Compound, Space group, System, Theory, Remark, Result
double perovskite Ba2NiMoO6(111), -, "top layer half a layer of Ni, then BaO3, from the bulk band edges", r²SCAN+U, -, E_vac − E_CBM 2.14 eV
Bi7O5F11, C2, "(100) surface, ending in F over BiF", r2SCAN meta-GGA, -, outward shift δz of outer F atoms with respect to mid-slab -0.03 angstrom
AgZnVO4, I-4, Zn-site vacancy, r²SCAN with HSE06 band edges, further charges may be stable, trap level Et − Ev (-1/-2) 2.03 eV; trap depth Ec − Et (-1/-2) 1.73 eV
CaBi6V4O20, P-1, "Ca-site vacancy, growth conditions most conducive to defect formation", r²SCAN with HSE06 band edges, -, E_form (EF at midgap) 0.79 eV